Computed values

YAgAl in P-6m2, (11-20) face, 4.6 Å thick film by MACE-MPA-0 (machine-learned potential) (remark: doubtful: the cells may differ in a second way, such as a distortion that only some of them made, so their differences needn't come from the stated change) → surface energy γ 1.1 J/m^2
6H-zinc(II) sulfide, point defect Cr_Zn (site 3 of 3), substitution level 1/18 by PBEsol+DMFT → largest screened d-shell local moment in the paramagnetic phase 3.859 μB, instantaneous d-shell moment (maximum over sites) 3.930 μB
VMnAl₂ in F-43m by r2SCAN+rVV10 → volume per atom 13 Å3/atom
LaSc₂Zn in P4/mmm, point defect V_Zn×, 32-atom simulation cell, with respect to the elemental phases by HSE06 hybrid DFT (remark: doubtful: it includes the strain energy of another functional's geometry) → ΔE_f 1.9 eV